Computed values

Formula  Space group  System  Functional  Remark  Result
CsCaP (cesium calcium phosphide)  P4/nmm  -  DFT-LDA  -  static dielectric constant 12.5
intermetallic TiGaAl2  I4/mmm  -  r2SCAN meta-GGA  -  bulk resistivity at room temperature 9.9 micro-ohm cm
AlGa2PAs2  I-4m2  -  HSE06 hybrid DFT  -  calculated Eg 2.13 eV
Cs2Li4Br5Cl  I-42m  at 1 GPa  r2SCAN meta-GGA  -  cell volume per atom 27.8 A^3/atom
LiMgSb  P63mc  -  TASK  -  calculated minimum direct band gap 3.155 eV
Ag5InF8 (silver indium fluoride)  C2/m  -  PET-MAD-S 1.6 (machine-learned potential)  without LO-TO splitting  highest phonon wavenumber at q = 0 (without LO–TO splitting) 464 cm^-1
Li3UO4 (lithium uranium oxide)  I4/mmm  -  r2SCAN meta-GGA  -  frequency of the lowest Γ-point optical mode (negative values denote imaginary frequencies) 167.8 cm^-1
SnGe5S2Te4  Cm  +2% [100] uniaxial strain, lateral dimensions fixed  r2SCAN meta-GGA  without LO-TO splitting  highest phonon wavenumber at q = 0 (without LO–TO splitting) 226 cm^-1
VFeSb (vanadium iron antimonide)  P6_3/mmc  under uniaxial strain of -3% in the [1-100] direction  optB86b-vdW  -  DOS near EF (about ±0.2 eV) 1.411 states/eV per atom
Ga2IClBr4  P1  -  rVV10  without LO-TO splitting  highest phonon wavenumber at q = 0 (without LO–TO splitting) 239 cm^-1
MoPt2-type WPt2  -  -  OFR2  -  DOS near EF (about ±0.2 eV) 0.559 states/eV per atom; average Fermi velocity 5.566 10⁵ m/s
K2MgH3F  Immm  pressure: 3 GPa  HSE06 hybrid DFT  -  calculated Eg 4.86 eV